Task: estimate the PBEsol+DMFT result for TaRh2Al (#123).
Answer: max. long-lived d moment (PM state) 0.025 Bohr magnetons, max. d-shell μ_inst 1.187 Bohr magnetons and quasiparticle mass enhancement 1.041

Task: estimate the PBEsol+DMFT result for MgAg2TiSe4 (#82).
Answer: max. long-lived d moment (PM state) 0.000 Bohr magnetons and max. d-shell μ_inst 1.490 Bohr magnetons